Pd<sub>2</sub>ScMg<sub>2</sub> [C2/m, monoclinic] / HSE12 / frequency of the lowest Γ-point optical mode (negative values denote imaginary frequencies) 86.65 cm-1
cadmium silicon phosphide (CdSiP<sub>2</sub>) [Pna2<sub>1</sub>, orthorhombic] / PBEsol / frequency of the lowest Γ-point optical mode (negative values denote imaginary frequencies) 56.04 cm-1
AlTa [Cmcm, orthorhombic] / PBEsol (remark: without LO-TO splitting) / top zone-centre optical mode 404 cm-1
V<sub>2</sub>Hf<sub>2</sub>N<sub>3</sub> [Imm2, orthorhombic] / OFR2 / theoretical VBM–CBM gap 0.00 eV